At the PBE0-D3(BJ)//ωB97X-D3(BJ) level, the vapor-phase conversion of InCl3 to In(N(CH3)2)Cl2 by ligand exchange with SiH3N(CH3)2 (byproduct SiH3Cl) (remark: not checked against measurements) shows a heat of reaction ΔH at 298 K of 46.1 kJ/mol.

At the r2SCAN level, a Zn atom (bonded to 4 O at 1.95 to 2.08 Å) in amorphous InGaZnO4 (cooled at 270 K/ps) (defect-free, quenched sample 2) (remark: such values missed their lab check; a learned potential made the glass) shows a zinc-67 quadrupolar coupling C_Q of 23.9 MHz and an electric-field-gradient (EFG) asymmetry η of 0.54.

According to transition-state theory on HSE06-D3(BJ)//r2SCAN+rVV10, MoO2Cl2 adsorbed on a full inhibitor layer of (dimethylamino)trimethylsilane (bound by SiMe3(NMe2) + H* → SiC3H9* + C2H7N; 2.5 per nm²), less one molecule per cell, on hydroxylated α-cristobalite SiO2(101) (4.9 single silanols/nm²) (slab cell with a surface area of 1.63 nm²) (remark: not checked against measurements; with estimated vibrations) has an Arrhenius activation energy for molecular desorption (400 °C) of 0.83 eV, a common logarithm of k_des in s⁻¹ for the molecularly adsorbed species leaving intact at 250 °C of 10.1, a common logarithm of k_des in s⁻¹ for the molecularly adsorbed species leaving intact at 400 °C of 11.9 and a common logarithm of k_des in s⁻¹ for the molecularly adsorbed species leaving intact at 550 °C of 13.0.

At the PBEsol + Landauer transport level, Mo guest atoms at the symmetric (20-21)[1-210] tilt boundary of hcp Ru (substitutional at Ru site, 4.18 solute atoms/nm²) (remark: the same calculation in r2SCAN missed its lab check on pure metals' clean boundaries; may not be converged) shows an added area-specific resistance vs. the undoped boundary of 0.102 fΩ m², a Sharvin-corrected specific resistance of 0.574 fΩ m², an electron reflection coefficient R (mean) of 46.2 % and an areal Landauer conductance of 0.8048 ×10¹⁵ S/m².

At the r2SCAN+rVV10 level, Mo(C6H6)2 adsorbed on bare Mo(110) (coverage 0.89 per nm², intact) (remark: partly dissociated, with a bond stretched by over 18%; at best metastable, as a reacted form is lower in r2SCAN+rVV10) shows a net Bader charge of the adsorbate of -1.54 e and a change in work function on adsorption (ΔΦ) of -1.58 eV.

According to HSE06, a Ru-on-Al substitution in corundum (Al2O3) (overall spin moment 3 μB when the defect charge is +2, 2 μB when it is +1) (remark: such values missed their lab check) has an emission linewidth at 0 K for electron capture by the +2 charge state of 0.71 eV.

According to rev-vdW-DF2//r2SCAN+rVV10, the reaction BuSH → SBu* + H* (by S-H scission; BuSH = butanethiol) on a-HfO2 with 6.7 F/nm² (slab cell with a surface area of 1.19 nm²) (remark: r2SCAN+rVV10 missed its lab check on barriers; includes a rearrangement of the surface; one patch of a glass that a learned potential made; the slab has a lower form) has an activation energy from the adsorbed state of 0.81 eV.

According to r2SCAN-D4//PBE0-D3(BJ), the gas-phase reaction SeH(OiPr) → Se + iPrOH (remark: not checked against measurements; the products need a change of spin) has a one-step enthalpy of the transition state relative to the reactants at 298 K of 152.9 kJ/mol.